Computed values

With GGA-PBEsol, we obtain for a 5-atom Ag cluster on bare RuO2(110) (lowest heaped or upright form) (remark: the slab's magnetism may be an artefact) a minimum intra-cluster Ag-Ag bond length of 2.65 Å, a shortest adsorbate–O(surface) distance of 2.13 Å, a net atomic charge summed over the cluster, Bader method of 1.15 e, a cluster net spin magnetic moment from Hirshfeld analysis of 0.0 μ_B and an adhesion energy relative to the free cluster frozen in its supported geometry (positive = bound) of 5.52 eV.